According to r2SCAN, orthorhombic intermetallic Ca<sub>2</sub>MgRu<sub>2</sub> [No. 71] has a lowest zone-center optical phonon frequency (negative if imaginary) of 88.87 cm⁻¹.

According to SevenNet-l3i5 (machine-learned potential), tetragonal intermetallic RhAg<sub>5</sub> [No. 123] has a VRH shear modulus G of 29.88 GPa, a VRH Young's modulus of 82.83 GPa, a second-order elastic constant C<sub>11</sub> of 177.8 GPa, a second-order elastic constant C<sub>12</sub> of 83.01 GPa, a second-order elastic constant C<sub>13</sub> of 105.9 GPa and a second-order elastic constant C<sub>33</sub> of 144.3 GPa.

At the SCAN+rVV10 level, CaSc2Au3 [P4/mmm] shows an electronic DOS in a window of about ±0.2 eV centered on the Fermi energy of 0.586 states/eV per atom.

According to HSE06, monoclinic intermetallic Ca<sub>3</sub>Mg<sub>3</sub>Ag<sub>2</sub>Au<sub>4</sub> [No. 8] has an electronic DOS in a window of about ±0.4 eV centered on the Fermi energy of 0.385 states/eV per atom and a mixing energy relative to CaMgAu<sub>2</sub> and CaMgAg<sub>2</sub> in the R-3m structure of -11.61 meV atom⁻¹.

According to rSCAN, NaCl-type CdS (ε<sub>biax</sub> = +1% in the (111) plane) has a calculated lowest direct bandgap of 1.937 eV. When unstrained CdS (wurtzite, P63mc) is measured, the band gap is 2.42 eV (at Γ).

At the r2SCAN+D3(BJ)-ATM level, hexagonal KGaO<sub>2</sub> (potassium gallium oxide) [No. 194] (in the KScO<sub>2</sub> lattice) shows a lowest zone-center optical phonon frequency (negative if imaginary) of 54.78 cm⁻¹, a relative permittivity ε<sub>r</sub> (electronic contribution, averaged over directions) of 3.637, an isotropically averaged refractive index n(λ → ∞) of 1.907 and an optical birefringence (extraordinary minus ordinary) of -0.176.

At the r2SCAN level, InGaSSe2 [Cc] shows an electron effective mass of 0.19 m_e.

At the r2SCAN level, monoclinic Tl<sub>2</sub>AsPF<sub>8</sub> [No. 5] shows an average nearest-neighbor distance around P (CN = 4) of 1.707 Å.